DFT results

According to r²SCAN on r²SCAN+rVV10 geometries, a surface Ru atom (bonded to 9 Ru, and to N of the adsorbate; 0.1 Å above the adsorbate-free surface's top heavy atom) beside intact adsorbed Zr(NEtMe)4 on bare (0001)-oriented ruthenium surface (coverage 0.63 per nm²) has a ground-state partial charge on Ru from Bader analysis of 0.00 e and a Bader charge of Ru with the core hole (hole charge included) of -0.26 e.